Simulation summary

Formula  Symmetry  System  Method  Remark  Surface energy per unit area [J m⁻²]
(110)-oriented Ni4 Pt5 surface  I4/mmm  film thickness 17.0 Å  MEAM (force field)  -  2.1
(100)-oriented K3 O4 V1 surface  I4̄2m  film thickness 13.9 Å  HSE  -  0.4
LaZnRhGe2  I-4m2  (100) surface, 4.2 Å film  optB88-vdW  doubtful: it includes the strain energy of another functional's geometry  1.2
(010)-oriented Cs2 F4 H2 Si1 surface  C2/m  film thickness 11.8 Å  GGA-PBEsol  -  0.3
(110)-oriented O4 Sn1 Zn2 surface  Cmmm  film thickness 4.8 Å  LDA  -  0.8
(110)-oriented Au1 Ta8 surface  I4/mmm  film thickness 6.8 Å  r²SCAN  -  3.0
Ti4Ta2C5  C2/m  (110) surface, 13.3 Å film  HSE  doubtful: it includes the strain energy of another functional's geometry  3.2
(001)-oriented Cu5 Zn6 surface  Immm  film thickness 11.3 Å  GGA-PBEsol  -  1.4
(010)-oriented Ba3 Ir1 O6 surface  C2/m  film thickness 9.0 Å  GGA-PBEsol  not the ground state; doubtful: the cell isn't fully relaxed  0.9
V4WIr5  P4/mmm  (110) surface, 3.9 Å film  GGA-PBEsol  -  3.4
(010)-oriented As1 In3 S3 surface  Cm  film thickness 10.1 Å  PET-OMat-S (machine-learned potential)  -  0.3
(101̄0)-oriented Pd2 Si1 Y1 surface  P6₃/mmc  film thickness 11.0 Å  AM05  doubtful: it includes the strain energy of another functional's geometry  1.9